1. PtBeSi3 (platinum beryllium silicide) (space group P3m1, No. 156): r2SCAN computed E_gap 0.00 eV